Calculated properties

DFT-PBEsol gives Al2As3Ga in I-4m2 a calculated density of 4.220 g/cm3, a mean NN distance of 2.457 Å, an a-axis length of 4.015 Å, a cell parameter along the c axis of 17.02 Å and a mean distance between the aluminum site and the 4 closest atoms of 2.458 Å.
DFT-PBE predicts that Pb2HfSnO6 in Pmm2 (+2% biaxial strain in the (010) plane, other dimensions held) has a calculated minimum vertical band gap of 2.605 eV.
DFT-PBEsol predicts that Cl3Y in P63/m (uniaxial strain ∥ [0001]: -1.6%) has a strain energy per atom of 0.585 meV atom⁻¹ and a uniaxial normal stress (compression negative) of -0.554 GPa.
DFT-PBE predicts that Ba3HfO9Ti2 in P4/mmm (uniaxial strain ∥ [001]: +1%) has a mean lateral strain ε_lat of -0.237 %.
DFT-PBE predicts that cubic CaO3Ru in Pm-3m (keeping the SrRuO3 lattice) has a mean NN distance of 2.146 Å and a mean distance between the calcium site and the 12 closest atoms of 2.803 Å.
GFN1-xTB (tight binding) predicts that C5GeSi4 in P3m1 (biaxial ε∥ = +1%, (0001) plane) has a CBM effective mass of 0.54 m_0.
DFT-PBEsol gives F4MnRb2 in I4/mmm (+1.5% biaxial strain parallel to (001), zero out-of-plane strain) a mean NN distance of 2.302 Å, a smallest first-neighbour distance of manganese of 2.079 Å and a d_max from Mn to its first coordination shell of 2.138 Å.
PBE+D3(BJ) predicts that HgKNaTe2 in P-4m2 has a calculated electronic band gap of 0.00 eV.
DFT (LDA) predicts that MoSe4W in P-6m2 (biaxial ε∥ = +2%, (0001) plane) has a directional harmonic mean hole mass ⟨1/mh*⟩⁻¹ of 0.770 m_0, a strain energy per atom of 10.73 meV atom⁻¹ and a mean in-plane stress (negative in compression) of 4.442 GPa.
DFT-PBEsol predicts that Co3Cu3V2 in C2/m (uniaxial strain ∥ [001]: -1.5%) (remark: doubtful) has a mean lateral strain ε_lat of 0.572 %.
DFT-PBEsol predicts that Na2VMoO4 in C2/m (+1.5% biaxial strain in the (010) plane) (remark: doubtful) has a mean density of states in a window of roughly ±0.2 eV centred on EF of 0.384 states/eV per atom, a degree of spin polarisation around EF of 2.44 %, a maximum local spin moment of 1.371 μ_B, a strain energy per atom of 3.674 meV atom⁻¹ and a mean in-plane stress (negative in compression) of 4.097 GPa.
DFT-PBEsol predicts that MgSSeZn in P3m1 (uniaxial strain ∥ [0001]: +1.6%) has a strain energy per atom of 1.461 meV atom⁻¹ and a uniaxial normal stress (compression negative) of 1.360 GPa.